Boltzmann equation in PET-MAD, on a structure that the potential relaxed and DFT didn't run on chalcopyrite AGSe [No. 122], temperature: 300 finished: direction-averaged lattice thermal conductivity at 300 K from the phonon BTE with a machine-learning interatomic potential = 0.93 W m⁻¹ K⁻¹, MLIP-BTE lattice thermal conductivity κL in the best-conducting direction at 300 K = 0.99 W m⁻¹ K⁻¹, κL along the lowest-κ direction at 300 K (MLIP, BTE) = 0.81 W m⁻¹ K⁻¹, max/min LTC anisotropy at 300 K (MLIP-BTE) = 1.22, direction-averaged LTC in the isotopically pure limit at 300 K (MLP-based phonon BTE) = 0.94 W m⁻¹ K⁻¹, phonon ⟨Γ/ω⟩ at 300 K (MLIP, BTE) = 4.39 % [experiment: thermal conductivity = 0.011 W/(cm K) (chalcopyrite, single crystal)]